First-principles data

optB88-vdW//rev-vdW-DF2 run on reaction Hf(N(CH3)2)4(NH2)* → Hf(HN(CH3)2)(N(CH3)2)3(NH)* on Hf/N-terminated HfN(100) (remark: this method puts whole depositions too far uphill) finished: reaction energy (each species adsorbed separately) = 0.10 eV
rev-vdW-DF2 run on the reaction CH3CH* → CH2CH* + H* on Al-terminated D023-ZrAl3(110) (remark: not checked against measurements) finished: reaction energy (each species adsorbed separately) = 0.49 eV
RPBE//rev-vdW-DF2 run on CHCHCH(a) → C₂H₂(a) + CH(a) at the Al-terminated NiAl(100) surface (remark: not checked against measurements) finished: reaction energy (each species adsorbed separately) = 0.27 eV
PBE0-D3(BJ) on r2SCAN+rVV10 geometries run on non-crystalline SrTiO₃, reaction Ti-O + HCl → Ti-Cl + H-O of one molecule with one Ti-O bond, lowest found in a search over such bonds (remark: the same calculation in r2SCAN+rVV10 missed its lab check on reaction energies; a learned potential made the glass; the search is unsure in glasses with a metal; the attacked bond doesn't fully break; includes a lasting rearrangement of the glass) finished: reaction energy (from the free gas and the empty glass, negative if favourable) = -1.62 eV
rev-vdW-DF2//r2SCAN+rVV10 run on bare monoclinic ZrO2(001), etch step Br2(g) → Br (on 1 O) + Br (on 2 Zr), with the surface's O-Zr and Zr-O formed, and O-Zr and Zr-O parted (Br2 breaking its Br-Br bond), 1.07 nm² cell (remark: not checked against measurements; the surface is metastable, as it has a lower form) finished: reaction energy (from the separated reactants to the product) = -1.26 eV
r2SCAN+rVV10//rev-vdW-DF2 run on SiHF₃* → SiHF₂* + F* on the Si-terminated Mo₅Si₃(110) surface (remark: not checked against measurements) finished: reaction energy (each species adsorbed separately) = -0.87 eV
ωB97M-V//r2SCAN+rVV10 run on (100) LiF surface, ligand transfer F* + B(CH3)3 → CH3* + BF(CH3)2, which hands CH3 to a top Li atom (originally bonded to 5 F), 1.18 nm² cell (remark: not checked against measurements; the ligand ends on another atom) finished: reaction energy (from the separated reactants to the separated products) = 1.96 eV
optB88-vdW//rev-vdW-DF2 run on the reaction AlHI* → AlH* + I* on Al-terminated Ni2Al3(10-11) (remark: this method puts whole depositions too far uphill) finished: reaction energy (each species adsorbed separately) = -0.49 eV
r2SCAN+rVV10//rev-vdW-DF2 run on the reaction SiCl* → Cl* + Si* on Si-terminated tetragonal WSi2(112) precovered with 12.1 O per nm², 1.24 nm² cell (remark: not checked against measurements; the surface itself rearranges; the layer rearranges into a higher form than its reference, and a lower one may exist; an adsorbed state may be short-lived; may include a further rebuilding of the surface; the products may have a lower form, or attract) finished: reaction energy (each species adsorbed separately) = -0.47 eV
rev-vdW-DF2 run on elementary step *Si₂H₆ → 2 *SiH₃ on Mo(321) in the presence of 3.6 preadsorbed N(CH₃)₂ species per nm², 1.11 nm² cell (remark: not checked against measurements; an adsorbed state may be short-lived; only a state on top of the layer, and a chemisorbed one may have been missed; it may split as it lands) finished: reaction energy (each species adsorbed separately) = -3.11 eV
r2SCAN+rVV10//rev-vdW-DF2 run on the reaction N2H4* → 2 NH2* on Ir(211) precovered with 1.6 (Cp) per nm², 1.82 nm² cell (remark: not checked against measurements) finished: reaction energy (each species adsorbed separately) = -2.63 eV
RPBE//rev-vdW-DF2 run on NH₃* → NH₂* + H* on η2-CuAl(001) (Al/Cu-terminated, axis convention b < c < a) (remark: not checked against measurements) finished: reaction energy (each species adsorbed separately) = -0.24 eV
rev-vdW-DF2 run on decomposition of adsorbed Ru(CH₃CH(CH₂)CH₃)F₄ to adsorbed RuF₄ and CH₃CH(CH₂)CH₃ species on the Al/Ru-terminated (110) surface of RuAl (remark: this method puts whole depositions too far uphill) finished: reaction energy (each species adsorbed separately) = -0.56 eV
r2SCAN+rVV10 run on non-crystalline InGaZnO₄, reaction Ga-O + HCl → Ga-Cl + H-O of one molecule with one Ga-O bond, at one 1.87 Å bond picked for a low transition state, with the attacked Ga bonded to 5 O, and the leaving O to 2 Ga and 1 Zn at angles of 115° and 123° to the bond (remark: this method missed its lab check on reaction energies; a learned potential made the glass; other bonds change too; the search is unsure in glasses with a metal; the molecule falls apart with no barrier; the attacked bond doesn't fully break; includes a lasting rearrangement of the glass) finished: reaction energy (from the free gas and the empty glass, negative if favourable) = -0.53 eV
RPBE//rev-vdW-DF2 run on the reaction HCOOH* → COOH* + H* on Ru(0001) precovered with 5.9 Cl per nm², 1.02 nm² cell (remark: not checked against measurements) finished: reaction energy (each species adsorbed separately) = -0.04 eV
RPBE//rev-vdW-DF2 run on the reaction CHCHCHCCHCH* + O* → CHCHCCHCHC* + OH* on Rh(100) (remark: not checked against measurements) finished: reaction energy (each species adsorbed separately) = -0.26 eV